{"compound": "ScTiCu", "space_group": "P4/nmm, #129", "method": "PET-OMAD-S (machine-learned potential)", "bulk modulus [GPa]": 91}
{"compound": "MoAl", "space_group": "Fd-3m, #227", "method": "PET-OMAD-S (machine-learned potential)", "bulk modulus [GPa]": 189}
{"compound": "ZrSn3S6Te2", "space_group": "P3m1, #156", "method": "rVV10", "bulk modulus [GPa]": 35}
{"compound": "InGaSc4N6", "space_group": "Cm, #8", "method": "PBEsol", "bulk modulus [GPa]": 161}
{"compound": "MoPd3Zn2", "space_group": "P4/mmm, #123", "method": "MACE-MPA-0 (machine-learned potential)", "bulk modulus [GPa]": 167}
{"compound": "ZrPd", "space_group": "Cmcm, #63", "method": "r²SCAN", "bulk modulus [GPa]": 148}
{"compound": "Sc2N", "space_group": "P6_3mc, #186", "method": "PET-OMat-S (machine-learned potential)", "bulk modulus [GPa]": 91}
{"compound": "Ti2PdAl8", "space_group": "P4/mmm, #123", "method": "PBEsol", "bulk modulus [GPa]": 114}
{"compound": "LaTaC2", "space_group": "R-3m, #166", "method": "PET-OMat-S (machine-learned potential)", "bulk modulus [GPa]": 177}
{"compound": "Ba2AgP", "space_group": "R-3m, #166", "method": "PET-OMAD-S (machine-learned potential)", "bulk modulus [GPa]": 23}
{"compound": "SiPtO4", "space_group": "P2/m, #10", "method": "MACE-MPA-0 (machine-learned potential)", "remark": "doubtful", "bulk modulus [GPa]": 249}
{"compound": "Na2Li4AcScP4", "space_group": "C2/m, #12", "method": "PBEsol", "bulk modulus [GPa]": 49}
{"compound": "ordered Zr0.5Ti0.5PdCuAl", "space_group": "P-4m2, #115", "method": "PBEsol", "bulk modulus [GPa]": 157}
{"compound": "Ta2V3Cu", "space_group": "R-3m, #166", "method": "PBEsol", "bulk modulus [GPa]": 208}
{"compound": "ordered PbS0.125Se0.75Te0.125", "space_group": "Cmmm, #65", "method": "PET-OMAD-S (machine-learned potential)", "bulk modulus [GPa]": 47}
{"compound": "MoV4", "space_group": "I4/m, #87", "method": "PBEsol", "bulk modulus [GPa]": 211}
{"compound": "Ga3Al3P4Sb2", "space_group": "Pmm2", "method": "PBEsol", "bulk modulus [GPa]": 72}
{"compound": "Sr4PbTe3Se2", "space_group": "Cm, #8", "method": "MACE-MPA-0 (machine-learned potential)", "bulk modulus [GPa]": 37}
{"compound": "Sc2ZnO4", "space_group": "R3m, #160", "method": "MACE-MPA-0 (machine-learned potential)", "bulk modulus [GPa]": 147}
{"compound": "TiIrBi", "space_group": "F-43m", "method": "PBEsol", "bulk modulus [GPa]": 152}
{"compound": "GaAsO3", "space_group": "R3m, #160", "method": "LDA", "bulk modulus [GPa]": 111}
{"compound": "In2Ga2TeSe5", "space_group": "Cm", "method": "PET-OMat-S+D3(BJ) (machine-learned potential)", "bulk modulus [GPa]": 31}
{"compound": "BiSb3P4Se4", "space_group": "P1", "method": "MACE-MPA-0+D3(BJ) (machine-learned potential)", "bulk modulus [GPa]": 21}
{"compound": "LZC", "space_group": "R-3, #148", "method": "rVV10", "bulk modulus [GPa]": 20}